DFT results

- atomic H adsorbed on Si-terminated MnP-type RhSi(011) (axes b < a < c) precovered with 15.2 Si per nm², 1.58 nm² cell: rev-vdW-DF2 shortest bond from adsorbate H to surface Si 1.50 Å